Simulation summary

Formula; Case; Method; SiF center-of-mass kinetic energy along the surface normal at 118.43 fs [eV]
(111) face of silicon with F at a coverage of 7.8 nm⁻² substituting for Cl in an original termination of one Cl per outermost atom; recoil ejection of SiF from the surface, 7.584 eV of recoil energy imparted along the outward normal to the entire SiF moiety, attached via 3 Si–Si bonds with its Si lying 1.61 Å beneath the topmost atom, 1.15 nm² simulation cell, 0 K, single run; r²SCAN molecular dynamics; 0.89